rev-vdW-DF2 gives solid Cd(C6H12N2)(Me)2 (C6H12N2 has SMILES C1CN2CCN1CC2) (molecular crystal, space group Pnma, 4 formula units per primitive cell) (remark: this method missed its lab check on differences between like compounds; probably too high, as the crystal has no thermal expansion or disorder; a very soft mode may overstate the entropy and pressure) an entropy of sublimation at 298 K and 1 bar of 207 J/(mol K).
rev-vdW-DF2 predicts that solid Os(C17H29)(CO)2H (C17H29 has SMILES CC(C)c1c[c-](C(C)C)c(C(C)C)c1C(C)C) (molecular crystal, space group C2/c, 4 formula units per primitive cell, hypothetical packing copied from the Ru analogue, an ordered model of a disordered crystal) (remark: this method missed its lab check on differences between like compounds; probably too high, as the crystal has no thermal expansion or disorder) has an entropy of sublimation at 298 K and 1 bar of 239 J/(mol K).